First-principles data

We ran DFT (r2SCAN) on Mg2Zr (space group C2/m) and found that its wavelength (dip in reflectance) is 470 nm and its reflectance (dip in reflectance) is 59 %.
When C6H10BaNiO11 (space group Cc, #9) is calculated with r2SCAN+U+rVV10, the bulk over shear modulus is 1.91, the longitudinal sound speed is 4.08 km/s, the transverse sound speed is 2.27 km/s, the mean sound speed is 2.52 km/s, the Debye temperature is 347 K and the minimum lattice thermal conductivity is 1.0 W/(m K).